DFT results

## aqueous conversion of [Zr(HPO4)(OH)2(H2O)3] (pentagonal bipyramidal, singlet, ligand bound by 2 phosphoryl O, protonated at phosphoryl O) to [Zr(HPO4)(OH)2(H2O)3] (octahedral, singlet, ligand bound by 1 phosphoryl O, protonated at phosphoryl O), ligand, in any protonation state: phosphate
PBE0-D3(BJ)/SMD//B3LYP-D4 with no outer waters results
remark: not checked against measurements
change in standard Gibbs free energy at 25 °C: 1.9 kJ mol⁻¹

## the aqueous conversion of [BiCl2(OH)(H2O)2] (distorted square pyramidal, singlet) to [BiCl2(OH)(H2O)] (seesaw, singlet), balanced by liquid water
LC-ωPBE-D3(BJ)/SMD//B3LYP-D4 with no outer waters results
remark: not checked against measurements
change in standard Gibbs free energy at 25 °C: -7.9 kJ mol⁻¹

## aqueous conversion of [Ge(C4H4O6)(OH)3(H2O)]⁻ (distorted octahedral, singlet, ligand bound by 1 alcohol O and 1 carboxyl O, protonated at alcohol O and carboxyl O) to [Ge(C4H4O6)(OH)3]⁻ (trigonal bipyramidal, singlet, ligand bound by 1 alcohol O and 1 carboxyl O, protonated at alcohol O and carboxyl O), balanced by liquid water; ligand, in any protonation state: L-tartrate
ωB97M-V/SMD//B3LYP-D4 with no outer waters results
remark: not checked against measurements
change in standard Gibbs free energy at 25 °C: -17.7 kJ mol⁻¹

## the aqueous conversion of [PbF(OH)(H2O)2] (seesaw, singlet) to [PbF(OH)(H2O)] (trigonal pyramidal, singlet), balanced by liquid water
ωB97M-V/SMD//B3LYP-D4 with no outer waters results
remark: not checked against measurements
change in standard Gibbs free energy at 25 °C: -6.0 kJ mol⁻¹

## aqueous conversion of [InCl2(OH)(H2O)3] (octahedral, singlet) to [InCl2(OH)(H2O)] (tetrahedral, singlet), stoichiometry completed with H₂O(l)
r2SCAN-D4/SMD//B3LYP-D4 with no outer waters results
remark: not checked against measurements
change in standard Gibbs free energy at 25 °C: 12.3 kJ mol⁻¹

## aqueous conversion of [CdF(OH)(H2O)3] (distorted trigonal bipyramidal, singlet) to [CdF(OH)(H2O)2] (tetrahedral, singlet), stoichiometry completed with H₂O(l)
ωB97M-V/SMD//B3LYP-D4 with no outer waters results
remark: not checked against measurements; a structure keeps a stray imaginary mode
change in standard Gibbs free energy at 25 °C: 0.5 kJ mol⁻¹

## the aqueous conversion of [Hf(C3H4O3)(OH)2(H2O)3] (pentagonal bipyramidal, singlet, ligand bound by 1 alcohol O and 1 carboxyl O) to [Hf(C3H4O3)(OH)2(H2O)2] (octahedral, singlet, ligand bound by 1 alcohol O and 1 carboxyl O), balanced by liquid water; ligand, in any protonation state: L-lactate
LC-ωPBE-D3(BJ)/SMD//B3LYP-D4 with no outer waters results
remark: not checked against measurements
change in standard Gibbs free energy at 25 °C: -18.9 kJ mol⁻¹

## aqueous conversion of [NbO(OH)4(H2O)]⁻ (distorted octahedral, singlet) to [NbO(OH)4]⁻ (square pyramidal, singlet), stoichiometry completed with H₂O(l)
r2SCAN-D4/SMD//B3LYP-D4 with no outer waters results
remark: not checked against measurements
change in standard Gibbs free energy at 25 °C: -3.4 kJ mol⁻¹